[HSE06] CsK2AsO4 [I-42m], pressurized to 2.5 GPa: calculated band gap Eg = 5.59 eV
[PBEsol+DMFT] LaFeGe [I41md] (remark: not the ground state): calculated band gap Eg = 0.00 eV
[HISS] LaIrH6 [R-3m], (11-20)-plane biaxial strain: -2.4%: calculated band gap Eg = 3.85 eV
[GW (G₀W₀@r2SCAN)] Pb4CdSTe4 [R-3m], (0001) biaxial strain, ε∥ = +1.6%, ε⊥ = 0: calculated band gap Eg = 0.98 eV